{"formula": "YbHg (100) on a SrMoO4 (001) substrate", "xc": "r2SCAN+rVV10", "remark": "this method failed a lab check: work of separation", "work of separation per unit area [J/m^2]": 1.55}
{"formula": "Hf2Ge (211) on a Co2Al9 (101) substrate", "xc": "r2SCAN+rVV10", "work of separation per unit area [J/m^2]": 3.12, "shortest interatomic distance across the interface [Å]": 2.31, "contact potential across the interface [eV]": 0.0610}
{"formula": "Lu2Ti2O7 (110) deposited on BaSnO3 (110)", "xc": "r2SCAN+rVV10 with HSE06 band edges", "valence band offset Ev(film) − Ev(substrate) [eV]": -0.338, "conduction band offset Ec(film) − Ec(substrate) [eV]": 1.35}
{"formula": "amorphous SiO2/HfO2 stack with an oxide layer whose cations are 50% gallium and 50% tantalum", "xc": "DFT (r2SCAN)", "remark": "a learned potential made the glass", "threshold voltage shift ΔVth [V]": 0.022, "thickness increment Δt [Å]": 2.69, "energy per cation with respect to the bulk crystalline oxide [eV]": 0.229}
{"formula": "In6S7 (001) on a tetragonal BaTiO3 (210) substrate", "xc": "r2SCAN+rVV10", "shortest interatomic distance across the interface [Å]": 2.02}
{"formula": "Cd(0001) on SrHfO3(001) (orthorhombic perovskite structure)", "xc": "r2SCAN+rVV10", "interfacial separation [Å]": 2.48}
{"formula": "Cmc21 HfGeTe4(010) on F-43m SiGe(110)", "xc": "r2SCAN+rVV10", "work of separation per unit area [J/m^2]": 0.709, "shortest interatomic distance across the interface [Å]": 2.67, "interface dipole [eV]": -0.630}
{"formula": "Ga4Sc3", "sg": "Immm, no. 71", "xc": "DFT (PBEsol)", "net spin moment [Bohr magnetons per atom]": 0.00}
{"formula": "AlCr4", "sg": "I4/m, no. 87", "xc": "DFT (r2SCAN)", "exothermicity of the reaction with Mg(s) [eV per Mg atom]": 0.00, "mass of Mg taken up in step 1 relative to initial sample mass [%]": 0.0}
{"formula": "LaCuOSe (102) deposited on cubic GeTe (110)", "xc": "r2SCAN+rVV10 with HSE06 band edges", "valence band offset Ev(film) − Ev(substrate) [eV]": -0.732, "conduction band offset Ec(film) − Ec(substrate) [eV]": 1.61}
{"formula": "Cr3C2 (001) on a La2TiO5 (100) substrate", "xc": "r2SCAN+rVV10", "remark": "this method failed a lab check: work of separation", "work of separation per unit area [J/m^2]": 1.96}
{"formula": "R-3m Sb2Te3(0001) on Fd-3m Si(111), fit 2", "xc": "r2SCAN+rVV10 with HSE06 band edges", "valence band offset Ev(film) − Ev(substrate) [eV]": 0.646, "conduction band offset Ec(film) − Ec(substrate) [eV]": -0.259}
{"formula": "BeO (10-10) contacted by PtIn2 (111)", "xc": "r2SCAN+rVV10 with HSE06 band edges", "remark": "this method failed a lab check: a barrier's change between two metals on one substrate", "n-SBH [eV]": 4.87, "p-SBH [eV]": 4.72}
{"formula": "Ba2TiO4 (001) on a Sm2O2S (01-11) substrate", "xc": "r2SCAN+rVV10", "work of separation per unit area [J/m^2]": 0.767, "shortest interatomic distance across the interface [Å]": 2.37, "interface dipole [eV]": -1.62}
{"formula": "bilayer with ZrS2 on top of SnSe2", "xc": "r2SCAN+rVV10", "Eb [meV/Å^2]": 13.2, "interlayer spacing [Å]": 3.40, "interface dipole [eV]": 0.0807}
{"formula": "TiH2 (112) on a HgPo (100) substrate", "xc": "r2SCAN+rVV10", "work of separation per unit area [J/m^2]": 1.41, "shortest interatomic distance across the interface [Å]": 2.82, "contact potential across the interface [eV]": -1.37}